Calculated properties

We ran DFT-HSE06 on normal spinel Mg2SnO4 (Fd-3m) and found that its calculated lowest direct bandgap is 3.749 eV and its hole conductivity effective mass (directional harmonic mean) is 0.838 mₑ. We ran HSE12s on NaScS$_{2}$ (#194) and found that its calculated lowest direct bandgap is 3.599 eV.